{"compound": "amorphous InGaZnO4 cooled from the melt at 3 K/ps", "system": "Zn atom (neighbours O at 1.82, 1.91 and 1.98 Å; nearest metal Ga at 2.78 Å; 2.32 Å from the defect) at an O vacancy (charge +2; the missing O was bonded to 1 In, 1 Ga and 1 Zn; nearest metals Ga at 2.2 Å, In at 2.3 Å, Zn at 2.3 Å, Zn at 2.7 Å and Zn at 3.2 Å)", "method": "r2SCAN ΔSCF", "remark": "not checked against measurements; a learned potential made the glass; without the cell's charged background, about 0.2 eV higher per unit of positive charge", "EB(Zn 2p) − ⟨EB(Zn 2p, defect-free film)⟩ [eV]": 0.71}